First-principles data

amorphous WO3, reaction W-O + H2O → W-OH + H-O of one molecule with one W-O bond, at one 1.69 Å bond picked as typical, with the attacked W bonded to 5 O, and the leaving O to 1 W
functional: r²SCAN+rVV10
remark: a learned potential made the glass; its cells are open ones, with large voids; the attacked bond doesn't fully break
computed zone-center band gap of the transition-state supercell: 2.38 eV
computed zone-centre energy gap of the cell at the product geometry: 2.77 eV

monoclinic HfO2 (P21/c), Sc on Hf's site next to W on Hf's site, charge 0, spin 1/2, about C1 symmetry, nucleus: Hf with 7 O at 2.04 to 2.23 Å, 3.42 Å from the atom with the most spin
functional: r²SCAN on HSE06 geometries
remark: hardly checked against measurements for such a metal; the isotropic part lacks core polarization
A_iso(¹⁷⁷Hf): 25.2 MHz
¹⁷⁷Hf anisotropic hyperfine parameter b (A∥ = a + 2b): 0.85 MHz

an In vacancy near the interface of pseudomorphic In0.5Ga0.5As on InP(001), 8.1 Å into the In0.5Ga0.5As from interface 1, at a site bonded to 4 As
functional: HSE06
remark: one site in one model; a metastable level; the defect moves or rebonds away from this site; this method missed its lab check
E_t − E_v (+3/+2), In0.5Ga0.5As: 0.27 eV
(+3/+2) charge transition level below the CBM of In0.5Ga0.5As: 0.25 eV
E_t − E_v (+3/+2), InP: 0.73 eV
(+3/+2) charge transition level below the CBM of InP: 0.59 eV
E_t − E_v (0/-1), In0.5Ga0.5As: 0.29 eV
(0/-1) charge transition level below the CBM of In0.5Ga0.5As: 0.23 eV

amorphous In-Zn oxide (In:Zn = 1:5), O atom (bonded to 1 In and 3 Zn; 3.07 Å from the defect) at an O vacancy holding one H (charge +1; as H on metal; the missing O was bonded to 1 In and 3 Zn; nearest metals Zn at 2.0 Å, Zn at 2.2 Å, In at 2.6 Å, Zn at 2.7 Å and Zn at 3.2 Å)
functional: r²SCAN
remark: not checked against measurements; a learned potential made the glass; without the cell's charged background, about 0.2 eV higher per unit of positive charge; with the core hole its sign may differ
ΔE_B(O 1s, initial state) with respect to the pristine-film O average: 0.37 eV
ΔE_B(O 1s, initial state) with respect to the same site in the defect-free cell: 0.28 eV

adsorbate-free Pt (111) facet, surface Pt atom (bonded to 9 Pt, and to W of the adsorbate; level with the adsorbate-free surface's top heavy atom) beside the adsorbed product of the step W(CO)6 → W(CO)5* + CO*, coverage 0.94 per nm²
functional: r²SCAN on r²SCAN+rVV10 geometries
remark: the program warned about the relaxation's electronic state; the product may have lower forms
Pt Bader charge (ground state): -0.21 e
final-state Bader charge of Pt, including the core-hole charge: -0.14 e

reaction Al(Me-amd)(CH3)* → Al(CH3)* + Me-amd* on Al/Cu-terminated θ-CuAl2(101), Me-amd: N,N'-dimethylacetamidinate
functional: harmonic transition-state theory on r²SCAN+rVV10//rev-vdW-DF2
remark: the same calculation in rev-vdW-DF2 missed its lab check on barriers
log10(k_1/s⁻¹), forward step, T = 200 °C: 5.5
log10(k_1/s⁻¹), forward step, T = 300 °C: 6.5
log10(k_1/s⁻¹), forward step, T = 400 °C: 7.2
common logarithm of the rate constant of the back reaction in s⁻¹ per site, at 300 °C and unit coverages: 10.0

amorphous ZrO2 with one added Rh atom, mean over cells' lowest sites
functional: PBEsol on r²SCAN geometries
remark: not checked against measurements; a learned potential made the glass
(3+/+) transition level above the valence band: 1.67 eV
(+/-) transition level above the valence band: 2.49 eV

reaction SiH3CH3* → SiH2CH3* + H* on Ru/Si-terminated CsCl-type RuSi(110) with 2.1 trimethylenemethane (tmm) per nm² preadsorbed, 0.97 nm² cell, tmm: trimethylenemethane
functional: harmonic transition-state theory on r²SCAN+rVV10//rev-vdW-DF2
remark: the same calculation in rev-vdW-DF2 missed its lab check on clean surfaces' barriers; it may split as it lands
log10(k_1/s⁻¹), forward step, T = 200 °C: 7.7
log10(k_1/s⁻¹), forward step, T = 300 °C: 8.6
log10(k_1/s⁻¹), forward step, T = 400 °C: 9.3

interstitial H near the interface of pseudomorphic Ge on Si(001), 0.0 Å into the Si from interface 1, bonded to 1 Ge + 1 Si at charge +1, bonded to 1 Si at charge -1
functional: HSE06
remark: one site in one model
spin-only total magnetic moment of the supercell, charge state +1: 0.00 Bohr magnetons
nearest-neighbor distance of the H atom, to Si, charge state +1: 1.553 angstrom
IAO charge on the hydrogen atom (q = +1): -0.12 e

NbN (P-6m2), Ag migration by the vacancy mechanism, on N's site, paired with a vacancy of N, rich limits set by the pure elements or spontaneous vacancies, ignoring other compounds
functional: optB86b-vdW on r²SCAN geometries
remark: the same calculation in r2SCAN missed its lab check; an upper bound; diffusion in real samples may be far faster
E_a for diffusion, equilibrium c_v, Nb-rich: 4.05 eV
E_a for diffusion, equilibrium c_v, N-rich: 6.72 eV

a shorted capacitor of polar (Pca21) Hf0.5Zr0.5O2 (111) between Rh(111) electrodes, 6 cation planes thick, ordered alloy, fcc Rh strained to fit the film, abrupt single-domain model, polarization counted from cubic fluorite, with 1 O added for each outermost cation at its top interface, polarized away from the top interface, at the interface that the polarization points toward
functional: r²SCAN+rVV10
remark: not checked against measurements
height of the first electrode layer above the film's outermost cations: 2.78 angstrom
vertical buckling in the electrode's terminating layer at the interface: 0.18 angstrom
Bader charge per unit area of the electrode half nearer the interface: -0.80 e/nm²
average Bader charge of the film's outermost O atoms: -1.25 e
maximum height of the film's O atoms above its outermost cation plane: 0.81 angstrom

α-cristobalite SiO2(101) with 4.9 Si-CH3 per nm², etch step (*O)3Si(CH3) + HF(g) + NH3(g) → (*O)2SiF(CH3) + *OH + NH3(g) (HF breaking the Si-O back bond, with NH3 as the proton's relay), 1.63 nm² cell
functional: HSE06-D3(BJ)//r²SCAN+rVV10
computed initial thin-slab band gap including surface states: 7.36 eV
pre-reaction highest occupied energy level of the slab with respect to vacuum: -8.14 eV
lowest unoccupied orbital energy of the initial slab on the absolute vacuum scale: -0.78 eV
computed gap between the highest occupied and lowest unoccupied levels of the thin slab, surface states included, after the step and loss of any gaseous product: 7.41 eV
vacuum-aligned highest occupied level of the product slab, free of gaseous products: -8.18 eV
vacuum-aligned lowest unoccupied level of the product slab, free of gaseous products: -0.77 eV

TaB2 (P6/mmm), interstitial Pd
functional: optB86b-vdW on r²SCAN geometries
remark: not checked against measurements; it pushes an atom of B off its site
dissolution energy of Pd, referenced to bulk Pd: 6.49 eV

Si(100)-(2×1) with two H atoms per dimer, one at each end, C atom (in C4H12N2Sb; bonded to 3 H and N; one of 4 alike) of the adsorbed product of the step Si-H* + Sb(NMe2)3 → Si-Sb(NMe2)2* + HNMe2, coverage 0.85 per nm²
functional: r²SCAN ΔSCF on r²SCAN+rVV10 geometries
remark: not checked against measurements; the product may have lower forms; less sure, as electrons probably drifted into a level that the hole pulls down
core-level C 1s binding-energy shift (relative to C bonded to 3 H and N in gaseous Sb(NMe2)3): -0.93 eV
final-state (screening) part of the C 1s shift (relative to C bonded to 3 H and N in gaseous Sb(NMe2)3): -1.35 eV

gallium monophosphide (F-43m, cubic), S dopant on the P sublattice at the Ga-core Lomer dislocation (pure edge), Burgers vector 1/2⟨110⟩, line along ⟨110⟩, glide plane (001), core structure: 5/7 ring, one defect per 15.4 Å of line
functional: dielectric-dependent r²SCAN hybrid on r²SCAN geometries
remark: the same calculation in r2SCAN missed its lab check in Si; includes the potential of a charged line, which depends on the cell; the crystal between the cell's cores is strongly sheared
defect–dislocation binding energy for q = +1, positive for attraction: 1.01 eV

fluorine-doped anatase TiO2 (I41/amd), 1.56% O-site substitution, 9.1×10²⁰ cm⁻³, periodic array of neutral dopants, at the undoped r2SCAN lattice, no spin-orbit coupling
functional: TASK on r²SCAN geometries
remark: not checked against measurements
rms electron–impurity matrix element times supercell volume at momentum transfer 0.66 Å⁻¹, 0.12 eV from the band edge: 7 eV Å³

sapphire (aluminium oxide), Na substitutional on Al (NaAl), charge +1, spin 3/2, about C3 symmetry, nucleus: Na with 6 O at 2.12 to 2.23 Å, part of the defect, 2.12 Å from the atom with the most spin
functional: r²SCAN on HSE06 geometries
remark: the ground state is unsure
²³Na NQCC: 1.89 MHz
local spin population from Voronoi analysis: 0.035 electrons

cubic diamond (carbon), monovacancy complexed with Si at a substitutional site (VC–SiC), charge 0, spin 1, about D3d symmetry, nucleus: C with 4 C at 1.54 to 1.56 Å, 2.49 Å from the atom with the most spin, mean of 6 alike
functional: HSE06
¹³C Fermi contact term a: 3.69 MHz
¹³C anisotropic hyperfine parameter b (A∥ = a + 2b): 1.11 MHz
local spin population from Voronoi analysis: 0.015 electrons
s-projected spin magnetization within the atom's PAW sphere: 0.001 electrons
PAW-sphere p spin population of the atom: 0.011 electrons

zirconium oxide (P42/nmc, tetragonal), tetragonal structure, in tension along [100], other stresses relaxed
functional: PBEsol
remark: past the first instability in r2SCAN
true stress at 2.5% tensile strain: 5.56 GPa
true stress at 5% tensile strain: 10.6 GPa
true stress at 7.5% tensile strain: 14.9 GPa
true stress at 10% tensile strain: 18.4 GPa
true stress at 12.5% tensile strain: 20.9 GPa
true stress at 15% tensile strain: 22.1 GPa

AlCl2F* on Al-terminated D0₂₃ (tI16) ZrAl3(110)
functional: detailed balance with unit sticking on r²SCAN+rVV10//rev-vdW-DF2
remark: the same calculation in rev-vdW-DF2 missed its lab check on binding energies
log10 k_des(200 °C) in s⁻¹: -8.5
log10 k_des(300 °C) in s⁻¹: -4.0
log10 k_des(400 °C) in s⁻¹: -1.0

short-circuited capacitor of tetragonal P4mm PbZr0.5Ti0.5O3(001) with Ni-terminated NiAl(001) electrodes, 17 cation planes thick, ending in PbO, ordered alloy, CsCl-type NiAl strained to fit the film, abrupt single-domain model
functional: LDA on r²SCAN+rVV10 geometries
remark: the same calculation in r2SCAN+rVV10 missed its lab check; includes any change in the interface's bonding
change in the interfacial barrier E_C − E_F on ferroelectric switching (P away from minus toward the electrode): 0.70 eV

ceria (CeO2) (Fm-3m), Ru on Ce's site
functional: HSE06
nearest-neighbor Ru-O distance (charge state +4): 1.69 angstrom
off-center displacement of Ru (charge state +4): 0.03 angstrom
nearest-neighbor Ru-O distance (charge state +3): 1.74 angstrom
off-center displacement of Ru (charge state +3): 0.23 angstrom
nearest-neighbor Ru-O distance (charge state +2): 1.79 angstrom
off-center displacement of Ru (charge state +2): 0.25 angstrom

amorphous ternary oxide containing indium and zinc in a mole ratio of 5 to 1, O atom (bonded to 3 In at 2.01 to 2.16 Å), defect-free, quenched sample 5
functional: r²SCAN with semicore states
remark: such values missed their lab check; a learned potential made the glass
¹⁷O C_Q: -2.95 MHz

a bilayer of GaSe-type Ga2SSe (S-Ga-Ga-Se from the bottom) on HfS2 in AbC BccB stacking, sites lettered from the bottom, anions in capitals, strained to a common lattice
functional: rev-vdW-DF2 with spin-orbit coupling
remark: not checked against measurements
VBM at Γ relative to the vacuum level above: -5.940 eV
projected weight of the highest-energy valence band state on layer 1 from the bottom: 0.00 %
projected weight of the highest-energy valence band state on layer 2 from the bottom: 100 %
CBM energy at the M point referenced to the top-surface vacuum level: -5.045 eV
layer-projected weight of the conduction band minimum (CBM) on layer 1 from the bottom: 99 %
layer-projected weight of the conduction band minimum (CBM) on layer 2 from the bottom: 1 %